1. C15 HfZn2 [No. 227]: rev-vdW-DF2 spin moment at the Hf site 0.35 Bohr magnetons
2. C14 HfMn2 [No. 194]: r2SCANh spin moment at the Hf site 0.33 Bohr magnetons, spin moment at the Mn site 3.88 Bohr magnetons